B2 TiNi (space group Pm-3m)
functional: PW91
remark: doubtful
Fermi velocity averaged over the Fermi surface: 3.338 10⁵ m/s

hexagonal zinc monoselenide
functional: revPBE+D3(BJ)
calculated bandgap energy: 1.46 eV
experimental value: band gap 2.8 eV (wurtzite)